Computed values

Li2 Mo3 N6 V1 in Cm, double counting: following, bands: r2scan, kelvin: 600; r²SCAN+DMFT at 600 K; magnetic-ion character at the poorer band edge in DMFT, set to 0 if gapless or if a wide band determines the gap 0.00 %
Mn3 Nb12 Sn1 in Fm-3, (211) facet; r²SCAN; work function Φ 3.9 eV
Ba1 Mn1 Sb1 Se4 in P2$_{1}$/c; r²SCAN; maximum local moment m$_{max}$ 3.70 Bohr magnetons; magnetization 0.00 T; energy gain of the FM state over the most stable alternative spin configuration -54 meV per magnetic atom
NiPd2Cu in P4/mmm; r²SCAN; maximum local moment m$_{max}$ 1.04 Bohr magnetons; magnetization 0.31 T; absolute DOS spin polarization at E$_{F}$ 63 %; energy gain of the FM state over the most stable alternative spin configuration 6 meV per magnetic atom
Nb3 S6 Sb1 in Cm; r²SCAN+rVV10; net magnetic moment μ 0.0 Bohr magnetons per atom
BaCo2RuO5 in P1; r²SCAN+U; ΔH$_{f}$ -1.7 eV/atom
YNiSi in P-6m2; r²SCAN; net magnetic moment μ 0.0 Bohr magnetons per atom
CuV8O20 in P2/m; r²SCAN; rigidity modulus 25 GPa; Young's modulus of elasticity 68 GPa
Cu1 F6 Sc1 Sr1 in P321; r²SCAN; ΔH$_{f}$ -3.5 eV/atom
aluminium thiophosphate (AlPS$_{4}$) in I222, (010) facet; r²SCAN+rVV10; surface formation energy 0.1 J/m^2
B1 Mn1 Mo1 O4 in Pnma; r²SCAN+U; volume per atom 10 Å³/atom
Au1 O2 Sb1 in Cmcm; r²SCAN+rVV10; calculated bandgap 0.0 eV
Co1 Mo1 P5 Pd3 in P2$_{1}$; r²SCAN+rVV10; decomposition energy (negative if stable) 109 meV atom⁻¹; atomisation energy per atom 4.66 eV/atom; DOS(E$_{F}$) 0.26 per eV per atom
poitevinite (CuSO$_{4}$·H$_{2}$O); r²SCAN+U; calculated E$_{g}$^dir 2.46 eV
As5 Ge2 Pt1 Sc1 in P-1; r²SCAN+rVV10; volume per atom 22 Å³/atom
O6 Sn1 Ti1 Y2 in P2$_{1}$/m; r²SCAN+rVV10; ΔH$_{f}$ -3.3 eV/atom
ordered ZrSb$_{0.5}$P$_{0.5}$ in P6$_{3}$/mmc, (10-11) facet; r²SCAN; work function Φ 4.4 eV
Al1 C4 N1 Si4 in P3m1; r²SCAN; D$_{calc}$ 3.23 g/cm3; decomposition energy (negative if stable) 26 meV atom⁻¹; atomisation energy per atom 6.29 eV/atom
Ga1 Hf1 O6 Sb1 in Pna2$_{1}$; a learned potential, on a structure that the potential relaxed and DFT didn't; equilibrium volume V$_{0}$ from ML force field relaxation only (no DFT relaxation) 10.65 Å³/atom; formation energy from a machine-learning potential on its own relaxed structure without DFT relaxation -2.567 eV/atom; machine-learned force field energy above the hull of competing phases (MLFF-optimised geometry, not optimised by DFT) 28 meV atom⁻¹
RbLi(NO3)2 in P-4m2, (112) surface; r²SCAN (remark: perhaps lowered by a distortion); surface formation energy 0.1 J/m^2
CsCl-type ruthenium monosilicide; DFT-LDA; net magnetic moment μ 0.0 Bohr magnetons per atom
Gd1 O8 Pr5 in P3m1; r²SCAN (remark: 4f moments left out); maximum local moment m$_{max}$ 6.89 Bohr magnetons; magnetization 0.00 T; energy gain of the FM state over the most stable alternative spin configuration -17 meV per magnetic atom
Fe1 Nb2 in Imma; r²SCAN; rigidity modulus 53 GPa; Young's modulus of elasticity 143 GPa
Bi1 Ga1 O3 in Pca2$_{1}$; r²SCAN+U+rVV10; volume per atom 14 Å³/atom